crystal	space group	case	method	remark	result
Hg6As2Br2Cl	P-1	-	r2SCAN+rVV10	-	mean Bader basin volume (Hg) 27.1 Å³; mean Bader basin volume (As) 23.4 Å³; mean Bader basin volume (Br) 31.0 Å³; mean Bader basin volume (Cl) 28.0 Å³
Sr3Pt4Si2	C2/m	-	r²SCAN	-	colour CIELAB (L*) 74; colour CIELAB (a*) -1; colour CIELAB (b*) 3; colour CIELAB (C*) 4
YMgSn2	P4/mmm	-	r²SCAN	-	reflectance (450 nm) 59 %; reflectance (550 nm) 59 %; reflectance (633 nm) 63 %; reflectance (650 nm) 64 %
Sc5AsS5	C2/m	-	r²SCAN	-	states at the Fermi level 0.31 per eV per atom
C8H10O2	P21/c	-	r2SCAN+rVV10	-	mean Bader charge (C) 0.18 e; mean Bader charge (H) 0.10 e; mean Bader charge (O) -1.25 e
TiNiRhAl	F-43m	-	r²SCAN	-	mean Bader basin volume (Ti) 9.2 Å³; mean Bader basin volume (Ni) 15.2 Å³; mean Bader basin volume (Rh) 22.4 Å³; mean Bader basin volume (Al) 6.7 Å³
ScAm2NbO6	P21/c	-	r²SCAN	-	electron density of states mass 1.2 m_e; effective density of conduction states at 300 K 3.4e+19 per cm³; distance to the next conduction band of its spin 0.04 eV; hole mass 9.3 m_e; hole density of states mass 11 m_e; effective density of valence states at 300 K 8.7e+20 per cm³
HgNpO2(TeO3)2	C2/m	237Np Mössbauer spectroscopy	r2SCAN+rVV10	-	isomer shift against NpAl2 (Np) -53 mm/s
In3TeSe3	R-3	-	r2SCAN+rVV10	-	states at the Fermi level 0.20 per eV per atom
CaNi2Zn10	Fmmm	-	r²SCAN	-	nearest neighbours (Ni–Zn) 2.47 Å; nearest neighbours (Zn–Zn) 2.50 Å; nearest neighbours (Ca–Zn) 3.02 Å
Ce6Mg23Si	Fm-3m	-	r²SCAN	-	bulk modulus 39 GPa
Sr2GaVO6	Fm-3m	-	HSE06	-	computed band gap 2.8 eV
SrAg2ZnGa	Imm2	-	r²SCAN	-	interband ε2 (0.5 eV) 42; interband ε2 (0.75 eV) 44; interband ε2 (1 eV) 38; interband ε2 (1.25 eV) 27; interband ε2 (1.5 eV) 31; interband ε2 (2 eV) 15
MgMoRu2	P4/mmm	-	r²SCAN	-	resistivity times mean free path along worst axis 33.8 ×10⁻¹⁶ Ω m²
C10H10N4O8U	P-1	-	r2SCAN+SOC	-	valence spin splitting 0.00 meV; valence spin splitting coefficient α 0.00 eV Å; conduction spin splitting 0.00 meV; conduction spin splitting coefficient α 0.00 eV Å
PtCuZn2	Pmmn	-	r²SCAN	-	states at Fermi level with spin-orbit coupling 0.31 per eV per atom; cohesive energy with spin-orbit coupling 3.38 eV/atom
KCmS4	P4/nbm	-	r²SCAN	-	band centre from the valence band top (filled shells, S 3p) -3.30 eV
K2Sb2TeS3	P1	-	r2SCAN+rVV10 shifted to the HSE06 gap	-	computed onset above band gap 0.16 eV; onset of direct absorption at 10 per μm 1.96 eV
WRh2Pt	I4/mmm	-	r²SCAN	-	nearest neighbours (Rh–Pt) 2.73 Å; nearest neighbours (W–Rh) 2.73 Å
Hf3Se4	C2/m	-	r²SCAN	-	volume 22 Å³ per atom
Au4Si	C2221	-	r²SCAN	-	electrons per atom (filled shells, Au 5d) 9.7; band centre from the Fermi level (filled shells, Au 5d) -4.57 eV; electrons per atom (filled shells, Si 3p) 3.3; band centre from the Fermi level (filled shells, Si 3p) -4.46 eV
Cu3AuZn6	P2_1/m	-	r²SCAN	-	nearest neighbours (Cu–Zn) 2.56 Å; nearest neighbours (Zn–Zn) 2.56 Å; nearest neighbours (Au–Zn) 2.65 Å
Co5CuGa4	P4/mmm	-	r²SCAN	-	computed band gap 0.0 eV
HfTaNb4	C2/m	-	r²SCAN	-	electrons per atom (filled shells, Hf 5d) 3.0; band centre from the Fermi level (filled shells, Hf 5d) -1.59 eV; electrons per atom (filled shells, Ta 5d) 3.9; band centre from the Fermi level (filled shells, Ta 5d) -1.65 eV; electrons per atom (filled shells, Nb 4d) 4.3; band centre from the Fermi level (filled shells, Nb 4d) -1.63 eV
Sc2ZrAl5	I4/mmm	-	r²SCAN	-	width of hyperbolic range 0.00 eV; mean interband ε2 from 800 to 2500 nm 25
Nd3BiO4Cl4	Pmm2	-	HSE06	4f levels left out	computed band gap 4.9 eV
Mo2MnFe3	P6_3/mmc	-	r²SCAN	-	nearest neighbours (Fe–Fe) 2.32 Å; nearest neighbours (Mn–Fe) 2.44 Å; nearest neighbours (Mo–Mn) 2.79 Å
Cs3K2ScF9	P-3m1	-	r²SCAN	-	plasma frequency 0.41 eV; rms Fermi velocity 0.52 ×10⁵ m/s; resistivity times mean free path 195 ×10⁻¹⁶ Ω m²; lowest plasma frequency 0.05 eV; highest plasma frequency 0.51 eV; resistivity times mean free path along best axis 131 ×10⁻¹⁶ Ω m²
Y8Ir	P-62m	193Ir Mössbauer spectroscopy	r²SCAN	-	isomer shift against Ir metal (Ir) 2.43 mm/s
Ca3Cu4Ga2	C2/m	-	r²SCAN	-	bulk modulus 61 GPa
Rb3LiCr2Br9	P-3m1	-	r2SCAN+U+rVV10	-	energy above hull 35 meV/atom; density 4.22 g/cm³
Ba4PAt3	Cmmm	-	r2SCAN+rVV10	-	unscreened plasma energy of free electrons 2.50 eV; least unscreened plasma energy over polarisations 2.34 eV; lowest plasmon 1.54 eV; width of clear window above plasmon 0.00 eV; sunlight absorbed by an opaque piece 69 %; daylight through a 10 nm film 81 %